DFT results

K1 Ni1 S3 U1 [Cmcm]; r²SCAN; intraband plasma frequency: 1.40 eV; √⟨v_F²⟩: 2.61 ×10⁵ m/s; ρ$_{0}$ × λ: 65.6 ×10⁻¹⁶ Ω m²; minimum plasma frequency: 0.15 eV; plasma frequency along the direction where it is highest: 2.33 eV; ρ$_{0λ}$ along the best axis: 23.8 ×10⁻¹⁶ Ω m²
Ba1 Np3 O12 Tl2 [C2/m]; r²SCAN+U; average volume per atom: 17.8 Å3/atom
MgMnAlS4 [Imma]; r²SCAN; mean Bader effective charge Q$_{B}$ of Mg: 1.67 e; mean Bader effective charge Q$_{B}$ of Mn: 1.37 e; mean Bader effective charge Q$_{B}$ of Al: 2.37 e; mean Bader effective charge Q$_{B}$ of S: -1.35 e
Ag1 La1 Mg1 Pd1 [R3m]; r²SCAN; B$_{0}$: 64 GPa
C$_{10}$H$_{8}$Cl$_{2}$N$_{8}$Zn [Cc]; r²SCAN+rVV10; VB1–VB2 splitting: 0.00 eV
Mn3 O24 P6 Sn1 [P1]; r²SCAN+U; mean Bader effective charge Q$_{B}$ of Mn: 2.16 e; mean Bader effective charge Q$_{B}$ of Sn: 2.81 e; mean Bader effective charge Q$_{B}$ of P: 3.90 e; mean Bader effective charge Q$_{B}$ of O: -1.36 e
Co1 Mn5 V6 [Immm]; r²SCAN; intraband plasma frequency: 3.40 eV; √⟨v_F²⟩: 3.31 ×10⁵ m/s; ρ$_{0}$ × λ: 15.7 ×10⁻¹⁶ Ω m²; minimum plasma frequency: 3.27 eV; plasma frequency along the direction where it is highest: 3.59 eV; ρ$_{0λ}$ along the best axis: 14.2 ×10⁻¹⁶ Ω m²
CrMn2Fe4 [P1]; r²SCAN; net magnetization: 1.81 T; spin polarization at the Fermi level: -25 %